DFT results

Within PBEsol on r2SCAN+rVV10 geometries, a freestanding polar orthorhombic (Pmn2_1) HfO₂ (011) slab with 5 cation layers (indexed on a 3.4 × 5.1 × 3.8 Å cell, with 4 H2O taken up on each face per 43 Å² cell, faces named by its polarization as cut) (remark: not checked against measurements; the film left that phase as it relaxed, and what it became depends on the search) is found to have a surface excess energy per unit area relative to the parent crystal and gaseous H₂O at 0 K, averaged over both sides of -0.767 J/m² and an energy measured from the monoclinic (P21/c) bulk and a reservoir of free H₂O at 0 K of -92.8 meV per cation.

a free-standing (010) slab of antipolar orthorhombic (Pbca) ZrO₂ with 2 cation layers (indexed with a = 10.1 Å, b = 5.3 Å, c = 5.1 Å, no adsorbates) was studied in one-shot HSE06 on r2SCAN+rVV10 orbitals and geometries (remark: not checked against measurements; the film left that phase as it relaxed, and what it became depends on the search), where its surface excess energy per unit area relative to the parent crystal, averaged over both sides equals 1.136 J/m² and its relative energy with the bulk monoclinic (P21/c) phase set to zero equals 962.2 meV per cation.

a Pca2_1 Hf₀.₅Zr₀.₅O₂ (111) slab in vacuum (8 cation layers) (polar axis along c, alternating Hf and Zr planes, 4 H₂O adsorbed per 45 Å² surface cell on each side) was studied in r2SCAN on r2SCAN+rVV10 geometries (remark: not checked against measurements; includes the effect of the field from its faces' net charge), where its surface excess energy per unit area relative to the parent crystal and gaseous H₂O at 0 K, averaged over both sides equals -0.131 J/m² and its energy measured from the monoclinic (P21/c) bulk and a reservoir of free H₂O at 0 K equals 31.5 meV per cation.